Calculated properties

ωB97X-D3(BJ) predicts that the reactant complex of the gas-phase protolysis GaF3 + PH3 → Ga(PH2)F2 + HF (singlet) has a H-F internuclear distance for the bond formed in going from reactants to products of 3.71 Å and a Mayer bond index of the H-F bond that the reaction creates of 0.00. ωB97X-D3(BJ) predicts that the post-reaction complex of the gas-phase protolysis InF2I + HI → InFI2 + HF (singlet state) has a H-F internuclear distance for the bond formed in going from reactants to products of 0.99 Å and a Mayer bond index of the H-F bond that the reaction creates of 0.78.